DFT results

| Formula | Symmetry | System | Functional | Density of states N(E) averaged over approximately E_F ± 0.2 eV [states/eV per atom] | Spin polarisation in the vicinity of the Fermi level [%] | Largest on-site spin moment [μB] |
|---|---|---|---|---|---|---|
| ReMgSrBaO6 | #216 | +1.5% uniaxial strain parallel to [001] | PW91 | 0.391 | 78.42 | 0.661 |